Calculated properties

Calculations on orthorhombic Se4 Sr2 Th1 in Cmmm with HSEsol yield a calculated band gap of 2.95 eV.